Q: What does PBEsol on HSE06 geometries give for a F–N defect pair (F_{O}–N_{O}) in cubic yttrium sesquioxide (charge -1, spin 1/2, about C1 symmetry, nucleus: O with 4 Y at 2.21 to 2.29 Å, 2.25 Å from the atom with the most spin) (remark: this charge is never the stable one; the sign means little, as η is near 1)?
A: The eQV_zz/h at the ¹⁷O nucleus is 0.80 MHz.